Compound & Space group & Theory & Remark & Magnetic moment per atom [μB per atom] \\
\hline
ordered Mg$_{0.25}$Zn$_{0.75}$Se & P$\bar{4}$3m, cubic & DFT-r2SCAN & - & 0.00 \\
Sr3GeO5 & I4cm & DFT-r2SCAN & - & 0.00 \\
Pt$_4$Au$_5$ & I4/mmm, tetragonal & vdW-DF-cx & - & 0.00 \\
Lu$_5$Re$_2$O$_{12}$ & C2/m, monoclinic & DFT-r2SCAN & - & 0.00 \\
Rb$_3$PdO$_2$ & P4$_1$2$_1$2, tetragonal & DFT-r2SCAN & the magnetic order is undecided & 0.17 \\
defect chalcopyrite CdGa2Te4 & I-4 & r2SCANh & - & 0.00 \\
AuSbS & Pnma, orthorhombic & r2SCAN+rVV10 & - & 0.00 \\
Li$_2$Cr(CO$_3$)(PO$_4$) & P2$_1$, monoclinic & r2SCAN+U & - & 0.00 \\
Hf$_2$MoO$_6$ & P$\bar{1}$, triclinic & r2SCAN+U & the magnetic order is undecided & 0.22 \\
Ba2YCu4O8 & Cmmm & DFT-r2SCAN & - & 0.00 \\
ScTa$_2$Al$_4$ & I4/mmm, tetragonal & DFT-r2SCAN & - & 0.00 \\
ordered ZnSe$_{0.8}$S$_{0.2}$ & I$\bar{4}$, tetragonal & r2SCAN+rVV10 & - & 0.00 \\
Ca$_2$AgIn & Fm$\bar{3}$m, cubic & DFT-r2SCAN & - & 0.00 \\
Ba$_2$CuO$_2$I & P2$_1$/m, monoclinic & DFT-HSE06 & - & 0.00 \\
InSb$_3$S$_6$ & Cmc2$_1$, orthorhombic & r2SCAN+rVV10 & - & 0.00 \\
HfWO$_4$ & I4$_1$/amd, tetragonal & r2SCAN+U & - & 0.33 \\
PbSc$_2$Te$_4$ & C2/m, monoclinic & r2SCAN+rVV10 & - & 0.00 \\
SrGa$_2$(SeO$_3$)$_4$ & P$\bar{1}$, triclinic & DFT-r2SCAN & - & 0.00 \\
RbMoSbO$_6$ & Ima2, orthorhombic & DFT-r2SCAN & - & 0.00 \\
Zn$_3$GaO$_4$ & I$\bar{4}$2m, tetragonal & DFT-r2SCAN & - & 0.00 \\
NaMn$_3$(CO$_3$)$_4$ & P$\bar{1}$, triclinic & r2SCAN+U & the magnetic order is undecided & 0.20 \\
Ho2SnI2 & R-3m & r2SCAN+rVV10 & 4f moments left out & 0.00 \\
Ag$_2$ZnSiO$_4$ & Pc, monoclinic & r2SCANh & - & 0.00 \\
Ba$_3$GaSbO$_7$ & I4mm, tetragonal & DFT-HSE06 & - & 0.00 \\